- Mo6IrPt in Pm-3, silver replacing platinum (AgPt), substitution level 1/4: r²SCAN density of states within about 0.4 eV of the Fermi level 0.997 states/eV per atom
- ZrHf2TaNbN5 in Imm2: GGA-PBE density of states within about 0.4 eV of the Fermi level 0.382 states/eV per atom
- NbW2MoS8 in P-6m2: SCAN (remark: doubtful) density of states within about 0.4 eV of the Fermi level 0.181 states/eV per atom
- WMoN2 in P3m1, neutral B interstitial, 32-atom cell: GGA-PBE density of states within about 0.4 eV of the Fermi level 0.400 states/eV per atom
- TiCuAl4 in P4/nmm, zirconium replacing titanium (ZrTi), substitution level 1/4: GGA-PBE density of states within about 0.4 eV of the Fermi level 0.674 states/eV per atom
- ZrTiSi2 in P21/m, neutral zirconium monovacancy (VZr), 32-atom simulation cell: GGA-PBEsol density of states within about 0.4 eV of the Fermi level 0.454 states/eV per atom
- TiRuO4 in I41md: PW91 density of states within about 0.4 eV of the Fermi level 0.462 states/eV per atom
- Ni2TlSe2 in I4/mmm: GGA-PBE density of states within about 0.4 eV of the Fermi level 0.956 states/eV per atom
- Na2CuTiS4 in P-6m2, Cl substituting for S (next to 3 Ti), 25% Cl: r²SCAN density of states within about 0.4 eV of the Fermi level 0.304 states/eV per atom
- TaMoC2 in P-6m2, oxygen replacing carbon (OC), substitution level 1/24: r²SCAN density of states within about 0.4 eV of the Fermi level 0.435 states/eV per atom
- Ru3AlSi2 in P-3m1: GGA-PBEsol (remark: doubtful) density of states within about 0.4 eV of the Fermi level 0.280 states/eV per atom, Drude plasma energy (mean over directions) 5.870 eV, Drude plasma energy (in the basal plane) 5.883 eV, Drude plasma energy (along c) 5.843 eV
- Mg5Hg3 in P63/mcm, neutral Hg-on-Mg antisite (8-fold site), 32-atom cell: GGA-PBE density of states within about 0.4 eV of the Fermi level 0.315 states/eV per atom
- SnSi3GeC3 in Cm: GFN1-xTB (tight binding) density of states within about 0.4 eV of the Fermi level 0.067 states/eV per atom
- β′-AuZn, indium replacing gold (InAu), dopant: In, 6.25%: GGA-PBE density of states within about 0.4 eV of the Fermi level 0.244 states/eV per atom
- ZrTiN2 in Pm, hafnium replacing titanium (HfTi) (site 1 of 3), substitution level 1/6: PW91 density of states within about 0.4 eV of the Fermi level 0.408 states/eV per atom
- TiN in I4/mmm, neutral titanium monovacancy (VTi), 32-atom supercell at +3% (001) epitaxial strain: GGA-PBE density of states within about 0.4 eV of the Fermi level 0.449 states/eV per atom
- NbWSe2Te2 in P3m1, arsenic replacing selenium (AsSe) (next to 3 Nb), dopant: As, 25%: vdW-DF (remark: doubtful: the average over energy may be far from the value at the Fermi level itself, and can even change the other way) density of states within about 0.4 eV of the Fermi level 0.413 states/eV per atom
- Ni6GaSi in P4/mmm: revTPSS (remark: doubtful) density of states within about 0.4 eV of the Fermi level 0.662 states/eV per atom, spin polarisation near the Fermi level -30.14 %
- Ti3HfCN3 in R3m, neutral hafnium monovacancy (VHf), 32-atom simulation cell: r²SCAN density of states within about 0.4 eV of the Fermi level 0.312 states/eV per atom
- Sn2SiGe3 in P3m1, In substituting for Sn (next to 3 Ge and 1 Si), 1 in 8: LAK density of states within about 0.4 eV of the Fermi level 0.131 states/eV per atom
- NaCu2 in Fd-3m, lead replacing sodium (PbNa), substitution level 1/8: DFT-LDA density of states within about 0.4 eV of the Fermi level 0.321 states/eV per atom
- MoFe3 in P63/mmc, neutral antisite molybdenum on the iron sublattice (MoFe), 24-atom simulation cell: r²SCAN (remark: doubtful) density of states within about 0.4 eV of the Fermi level 1.104 states/eV per atom, spin polarisation near the Fermi level -41.02 %, net spin moment of the cell 22.54 μB, largest spin moment on one atom 2.022 μB
- TiMoTe4, bismuth replacing titanium (BiTi) in a sheet, dopant: Bi, 16.7%: DFT-LDA density of states within about 0.4 eV of the Fermi level 0.666 states/eV per atom
- HfZrS3Te in P3m1, vanadium replacing hafnium, substitution level 1/4: r²SCAN+D3(BJ) (remark: doubtful) density of states within about 0.4 eV of the Fermi level 0.330 states/eV per atom
- B20 NiSi in P213, Pt substituting for Ni, 1 in 16: r²SCAN density of states within about 0.4 eV of the Fermi level 0.338 states/eV per atom
- W2GeSiO8 in Cmmm, N substituting for O (next to 1 Si), 12.5% N: SCAN density of states within about 0.4 eV of the Fermi level 0.174 states/eV per atom
- LiPd in P-6m2, neutral palladium monovacancy (VPd), 36-atom simulation cell: rSCAN density of states within about 0.4 eV of the Fermi level 0.299 states/eV per atom
- Co2ZrSi2 in I4/mmm, iron replacing cobalt (FeCo), dopant: Fe, 25%: MS2 density of states within about 0.4 eV of the Fermi level 0.437 states/eV per atom
- InGaNAs in P3m1, S substituting for As, 25% S: revPBE density of states within about 0.4 eV of the Fermi level 0.234 states/eV per atom
- Ti4Ta2HfVSi8 in Cmmm: GGA-PBEsol density of states within about 0.4 eV of the Fermi level 0.583 states/eV per atom, energy of mixing from Ti2TaVSi4 and Ti2TaHfSi4 in the Pmmm structure 7.332 meV/atom
- MoTaSTe3 in P3m1, bismuth replacing tellurium (BiTe) (site 3 of 3), dopant: Bi, 8.33%: DFT-LDA (remark: doubtful) density of states within about 0.4 eV of the Fermi level 0.551 states/eV per atom
- NbS2 in P63/mmc, neutral niobium monovacancy (VNb), 24-atom simulation cell: PBE+D3(BJ) density of states within about 0.4 eV of the Fermi level 0.614 states/eV per atom